According to r2SCAN+rVV10 on rescaled PBEsol geometries, a kink in a step parallel to the [1-11] direction on the (110) facet of Ta [Im-3m, #229] (unreconstructed, from the vicinal (17 14 -5) and (15 10 -3) surfaces with kinks 12.3 and 10.4 Å apart and terraces 9.6 and 9.1 Å wide, mean of its two sorts of kink) (remark: this method missed its lab check; not converged with the slab's thickness or the k-mesh) has a formation energy per kink of 97 meV, an average distance between independent, thermally generated kinks as estimated at 25 °C of 6.4 nm, an average distance between independent, thermally generated kinks as estimated at 200 °C of 1.8 nm and an average distance between independent, thermally generated kinks as estimated at 400 °C of 1.0 nm.